Calculations on a H dopant on an O site (HO) (6-fold site) in ZrBaO3 [#140] (1 in 24) with r2SCAN meta-GGA yield a unit-cell parameter a of 5.947 angstrom, a unit-cell edge length c of 8.427 angstrom, an avg. dopant–NN distance (2 neighbors) of 2.193 angstrom and a relative change in mean atomic volume of 0.238 %.